DFT results

Within r2SCAN+rVV10 with HSE06 band edges, rhombohedral Ba₃V₂O₈(011̄2) grown on orthorhombic SrHfO₃(001) is found to have a band offset VBM(Ba₃V₂O₈) − VBM(SrHfO₃) of -0.406 eV and a band offset CBM(Ba₃V₂O₈) − CBM(SrHfO₃) of -0.806 eV. Within r2SCAN+rVV10 with HSE06 band edges, rhombohedral Sb₂Te₃(0001) grown on cubic BN(110) is found to have a band offset VBM(Sb₂Te₃) − VBM(BN) of 3.11 eV and a band offset CBM(Sb₂Te₃) − CBM(BN) of -2.47 eV. orthorhombic TaVO₅(100) grown on cubic LiCl(100) was studied in r2SCAN+rVV10 with HSE06 band edges, where its band offset VBM(TaVO₅) − VBM(LiCl) equals -2.02 eV and its band offset CBM(TaVO₅) − CBM(LiCl) equals -6.41 eV. Within r2SCAN+rVV10 with HSE06 band edges, hexagonal BN(0001) grown on tetragonal ZnGeP₂(110) is found to have a band offset VBM(BN) − VBM(ZnGeP₂) of -1.25 eV and a band offset CBM(BN) − CBM(ZnGeP₂) of 2.40 eV. Within r2SCAN+rVV10 with HSE06 band edges, R-3m RbLaO2(10-14) on P4/nmm LaOF(100), fit 2 is found to have a band offset VBM(RbLaO₂) − VBM(LaOF) of 0.307 eV and a band offset CBM(RbLaO₂) − CBM(LaOF) of -1.34 eV. cubic CaS(100) grown on cubic K₂Te(110) was studied in r2SCAN+rVV10 with HSE06 band edges, where its band offset VBM(CaS) − VBM(K₂Te) equals -0.523 eV and its band offset CBM(CaS) − CBM(K₂Te) equals 0.0915 eV. Within r2SCAN+rVV10 with HSE06 band edges, hexagonal Mg₃BN₃(101̄0) grown on tetragonal HfO₂(100) is found to have a band offset VBM(Mg₃BN₃) − VBM(HfO₂) of 1.97 eV and a band offset CBM(Mg₃BN₃) − CBM(HfO₂) of -1.76 eV. Within r2SCAN+rVV10 with HSE06 band edges, F-43m GaAs(100) on R-3m CuAlO2(01-12), fit 2 is found to have a band offset VBM(GaAs) − VBM(CuAlO₂) of 1.62 eV and a band offset CBM(GaAs) − CBM(CuAlO₂) of -0.568 eV. Within r2SCAN+rVV10 with HSE06 band edges, tetragonal CuBSe₂(101) grown on orthorhombic Ba₃GeO(010) is found to have a band offset VBM(CuBSe₂) − VBM(Ba₃GeO) of -1.27 eV and a band offset CBM(CuBSe₂) − CBM(Ba₃GeO) of 0.492 eV. cubic ScN(100) grown on tetragonal CuAlS₂(101) was studied in r2SCAN+rVV10 with HSE06 band edges, where its band offset VBM(ScN) − VBM(CuAlS₂) equals 0.848 eV and its band offset CBM(ScN) − CBM(CuAlS₂) equals -1.36 eV. Within r2SCAN+rVV10 with HSE06 band edges, tetragonal LaSF(001) grown on hexagonal CdS(101̄0) is found to have a band offset VBM(LaSF) − VBM(CdS) of -0.658 eV and a band offset CBM(LaSF) − CBM(CdS) of -0.496 eV. Within r2SCAN+rVV10 with HSE06 band edges, cubic RbCl(100) grown on monoclinic SrGa₄O₇(001), coincidence cell 2 is found to have a band offset VBM(RbCl) − VBM(SrGa₄O₇) of -0.402 eV and a band offset CBM(RbCl) − CBM(SrGa₄O₇) of 1.52 eV. Within r2SCAN+rVV10 with HSE06 band edges, hexagonal GaN(101̄0) grown on orthorhombic Ag₃PS₄(110) is found to have a band offset VBM(GaN) − VBM(Ag₃PS₄) of -0.618 eV and a band offset CBM(GaN) − CBM(Ag₃PS₄) of 0.285 eV. Within r2SCAN+rVV10 with HSE06 band edges, Pnma MoO3(100) on R-3m KDyS2(10-14) (remark: 4f levels left out) is found to have a band offset VBM(MoO₃) − VBM(KDyS₂) of -2.42 eV and a band offset CBM(MoO₃) − CBM(KDyS₂) of -2.37 eV. cubic La₂Hf₂O₇(110) grown on rhombohedral RbLaSe₂(0001) was studied in r2SCAN+rVV10 with HSE06 band edges, where its band offset VBM(La₂Hf₂O₇) − VBM(RbLaSe₂) equals -2.66 eV and its band offset CBM(La₂Hf₂O₇) − CBM(RbLaSe₂) equals 0.370 eV. rhombohedral KLaO₂(101̄4) grown on cubic CaS(100) was studied in r2SCAN+rVV10 with HSE06 band edges, where its band offset VBM(KLaO₂) − VBM(CaS) equals -0.0220 eV and its band offset CBM(KLaO₂) − CBM(CaS) equals 1.71 eV. orthorhombic KAuO₂(010) grown on cubic BaSnO₃(100) was studied in r2SCAN+rVV10 with HSE06 band edges, where its band offset VBM(KAuO₂) − VBM(BaSnO₃) equals 1.38 eV and its band offset CBM(KAuO₂) − CBM(BaSnO₃) equals 1.69 eV. Within r2SCAN+rVV10 with HSE06 band edges, cubic RbCl(100) grown on rhombohedral GeTe(112̄0) is found to have a band offset VBM(RbCl) − VBM(GeTe) of -2.91 eV and a band offset CBM(RbCl) − CBM(GeTe) of 2.68 eV. HfO₂(010) [Pbca] grown on monoclinic HfZrO₄(001) [ferroelectric hafnia (100)] was studied in r2SCAN+rVV10 with HSE06 band edges, where its band offset VBM(HfO₂) − VBM(HfZrO₄) equals -0.240 eV and its band offset CBM(HfO₂) − CBM(HfZrO₄) equals 0.0498 eV. Within r2SCAN+rVV10 with HSE06 band edges, P43212 Y2Ge2O7(100) on F-43m BeS(111)B, fit 2 is found to have a band offset VBM(Y₂Ge₂O₇) − VBM(BeS) of -2.56 eV and a band offset CBM(Y₂Ge₂O₇) − CBM(BeS) of -0.810 eV. tetragonal HfO₂(100) grown on cubic Si(100), coincidence cell 2 was studied in r2SCAN+rVV10 with HSE06 band edges, where its band offset VBM(HfO₂) − VBM(Si) equals -4.61 eV and its band offset CBM(HfO₂) − CBM(Si) equals 0.580 eV. Experiment gives the interface of Si with HfO2 a valence band offset of 3 eV (Si's edge is the higher, ultrathin film on Si, angle-resolved photoelectron spectroscopy) and a conduction band offset of 1.91 eV (HfO2's edge is the higher, film, on Si(100), from measured gap and valence offset with Si gap 1.12 eV, XPS). Within r2SCAN+rVV10 with HSE06 band edges, cubic PtP₂(110) grown on orthorhombic LaFeO₃(100) is found to have a band offset VBM(PtP₂) − VBM(LaFeO₃) of 1.65 eV and a band offset CBM(PtP₂) − CBM(LaFeO₃) of -0.251 eV. cubic SrO(100) grown on tetragonal HfO₂(100), coincidence cell 3 was studied in r2SCAN+rVV10 with HSE06 band edges, where its band offset VBM(SrO) − VBM(HfO₂) equals 0.384 eV and its band offset CBM(SrO) − CBM(HfO₂) equals -1.15 eV. monoclinic PbTi₃O₇(001) grown on cubic CeO₂(111) was studied in r2SCAN+rVV10 with HSE06 band edges, where its band offset VBM(PbTi₃O₇) − VBM(CeO₂) equals 1.22 eV and its band offset CBM(PbTi₃O₇) − CBM(CeO₂) equals 1.03 eV.